Simulation summary

La<sub>4</sub>O<sub>12</sub>SiZr<sub>2</sub> (R-3, rhombohedral) by GGA-PBEsol (remark: doubtful: the cell and its end members may not have kept one structure) → energy relative to the composition-weighted average of La<sub>4</sub>Zr<sub>3</sub>O<sub>12</sub> and La<sub>4</sub>Si<sub>3</sub>O<sub>12</sub> in their R-3 forms 13.83 meV per atom